When tetragonal PbTiO3 (P4mm) is calculated with LDA, the calculated band gap is 1.5 eV.
When a neutral Li interstitial in Mg2Ga3AlO8 (C2/m) (28-atom cell) is calculated with optB86b-vdW, the calculated widest gap near the Fermi level is 3.111 eV and the calculated gap between filled and empty levels is 0.000 eV.